DFT results

r2SCAN predicts that Cs<sub>3</sub>SiF<sub>7</sub> (P4/mbm) has a phonon free energy F<sub>ph</sub>(50 K) of 48 meV/atom, a phonon free energy F<sub>ph</sub>(100 K) of 42 meV/atom, a phonon free energy F<sub>ph</sub>(200 K) of 22 meV/atom, a phonon free energy F<sub>ph</sub>(298 K) of -7 meV/atom, a phonon free energy F<sub>ph</sub>(600 K) of -136 meV/atom and a phonon free energy F<sub>ph</sub>(1000 K) of -363 meV/atom.
r2SCAN predicts that GaSiO<sub>3</sub> (P-31m) has a phonon free energy F<sub>ph</sub>(50 K) of 91 meV/atom, a phonon free energy F<sub>ph</sub>(100 K) of 90 meV/atom, a phonon free energy F<sub>ph</sub>(200 K) of 86 meV/atom, a phonon free energy F<sub>ph</sub>(298 K) of 75 meV/atom, a phonon free energy F<sub>ph</sub>(600 K) of 13 meV/atom and a phonon free energy F<sub>ph</sub>(1000 K) of -121 meV/atom.
r2SCAN gives Cs<sub>2</sub>KIrO<sub>6</sub> (Fm-3m) a phonon free energy F<sub>ph</sub>(50 K) of 53 meV/atom, a phonon free energy F<sub>ph</sub>(100 K) of 48 meV/atom, a phonon free energy F<sub>ph</sub>(200 K) of 30 meV/atom, a phonon free energy F<sub>ph</sub>(298 K) of 4 meV/atom, a phonon free energy F<sub>ph</sub>(600 K) of -116 meV/atom and a phonon free energy F<sub>ph</sub>(1000 K) of -331 meV/atom.
r2SCAN predicts that K2Ag4S3 (C2/m) has a phonon free energy F<sub>ph</sub>(50 K) of 21 meV/atom, a phonon free energy F<sub>ph</sub>(100 K) of 14 meV/atom, a phonon free energy F<sub>ph</sub>(200 K) of -14 meV/atom, a phonon free energy F<sub>ph</sub>(298 K) of -54 meV/atom, a phonon free energy F<sub>ph</sub>(600 K) of -219 meV/atom and a phonon free energy F<sub>ph</sub>(1000 K) of -498 meV/atom.